Simulation summary

Formula  Symmetry  Case  Method  Result
Mg₁₄MnBi  P6̄m2  neutral Mn-on-Mg antisite defect (next to 1 Bi, 10 Mg and 1 Mn), cell size N_atoms = 32  DFT (PBEsol)  density of states within about 0.4 eV of the Fermi level 0.508 states/eV per atom; spin polarisation near the Fermi level -22.76 %; net spin moment of the cell 10.32 μB; largest spin moment on one atom 3.802 μB
Sn₄TeS₇  P3m1  freestanding sheet, 1 ML  HSE06+D3  theoretical smallest direct gap 1.617 eV
Sr₂Cu₃Al₆  -  thin film exposing the (101̄0) face, ≈13-Å-thick layer with the outermost Cu substituted by Au, indices in the ordered crystal's lattice basis  HSE06 hybrid DFT  work function 3.2 eV
Pd₅Cu₅B₂  F4̄3m  -  PBEsol+U  density of states within about 0.4 eV of the Fermi level 0.282 states/eV per atom